PBEsol gives IrBi2 in Fm-3m a density of states within about 0.2 eV of the Fermi level of 0.543 states/eV per atom, a mean Fermi velocity of 7.436 10⁵ m/s, a shear modulus (Hill average) of 35.65 GPa, a Young's modulus (Hill average) of 96.73 GPa, an elastic constant C11 of 189.2 GPa and an elastic constant C12 of 74.26 GPa.
PBEsol gives HfNiN2 in I41/amd (remark: not the ground state; doubtful) a density of states within about 0.2 eV of the Fermi level of 0.426 states/eV per atom, a shear modulus (Hill average) of 88.27 GPa, a Young's modulus (Hill average) of 238.3 GPa, an elastic constant C11 of 456.7 GPa, an elastic constant C12 of 150.2 GPa and an elastic constant C13 of 184.8 GPa.
HISS gives MgRh2NiC in P4/mmm a density of states within about 0.2 eV of the Fermi level of 0.073 states/eV per atom, a shear modulus (Hill average) of 107.4 GPa, a Young's modulus (Hill average) of 278.0 GPa, an elastic constant C11 of 420.9 GPa, an elastic constant C12 of 168.4 GPa and an elastic constant C13 of 127.9 GPa.
rVV10 predicts that Hf3SSe2Te3 in P3m1 (-1.5% equibiaxial strain in (0001)) has a density of states within about 0.2 eV of the Fermi level of 0.252 states/eV per atom and a mean in-plane stress, positive in tension of -1.673 GPa.
HSE06 gives Ga5N4As in I-4m2 a density of states within about 0.2 eV of the Fermi level of 0.051 states/eV per atom.
PBEsol gives Al4NAs3 in Pmm2 a density of states within about 0.2 eV of the Fermi level of 0.044 states/eV per atom.
LAK gives B2 RuAl in Pm-3m (+1.5% shear strain between [001] and [110]) a density of states within about 0.2 eV of the Fermi level of 0.788 states/eV per atom, a mean Fermi velocity of 5.635 10⁵ m/s, an energy relative to the unstrained cell of 1.205 meV/atom and a shear stress of 1.898 GPa.
LDA predicts that Sn3Co2 in P-3m1 has a density of states within about 0.2 eV of the Fermi level of 0.506 states/eV per atom, a shear modulus (Hill average) of 41.52 GPa, a Young's modulus (Hill average) of 112.0 GPa, an elastic constant C11 of 163.5 GPa, an elastic constant C12 of 97.80 GPa and an elastic constant C13 of 97.24 GPa.
PBEsol predicts that CuRuTi in I4mm has a density of states within about 0.2 eV of the Fermi level of 0.899 states/eV per atom, a mean Fermi velocity of 2.369 10⁵ m/s, a shear modulus (Hill average) of 69.17 GPa, a Young's modulus (Hill average) of 185.6 GPa, an elastic constant C11 of 279.1 GPa and an elastic constant C12 of 171.6 GPa.
SG4 gives Ir2CaBaGe6 in Amm2 (under 9 GPa) a density of states within about 0.2 eV of the Fermi level of 0.345 states/eV per atom.
vdW-DF-cx predicts that MoAs in P-6m2 has a density of states within about 0.2 eV of the Fermi level of 0.469 states/eV per atom and a mean Fermi velocity of 5.356 10⁵ m/s.
r2SCAN gives Al3Ag in Pmmn a density of states within about 0.2 eV of the Fermi level of 0.271 states/eV per atom.